Relaxed structures from a DFT study of the gas-phase ligand exchange WBr5 + TiCl4 → WBr4Cl + TiBrCl3

They can include metastable forms and fragments. Learned potentials proposed many of the starting structures.

An intermediate (5 Br, 4 Cl, 1 Ti and 1 W atoms, doublet), relaxed in ωB97X-D3(BJ):
11
pbc="F F F"
W -1.622 -0.104 0.301
Br -3.123 -0.533 -1.471
Br -0.014 -1.845 -0.664
Br -0.33 1.513 -1.204
Br -2.776 1.718 1.345
Br -2.444 -1.687 1.902
Ti 1.783 0.109 -0.368
Cl 3.043 -1.302 0.703
Cl 0.299 0.304 1.7
Cl 2.447 -0.161 -2.414
Cl 2.736 1.988 0.17

The reactants' complex (5 Br, 4 Cl, 1 Ti and 1 W atoms, doublet), relaxed in ωB97X-D3(BJ):
11
pbc="F F F"
W -0.92 -0.515 1.908
Br -2.015 -1.651 0.166
Br 0.719 -2.285 2.243
Br 0.908 0.975 1.502
Br -2.399 1.416 1.791
Br -1.69 -0.893 4.131
Ti 1.081 0.594 -2.33
Cl 1.367 -1.36 -1.465
Cl 1.218 0.423 -4.474
Cl 2.608 1.955 -1.645
Cl -0.879 1.342 -1.825
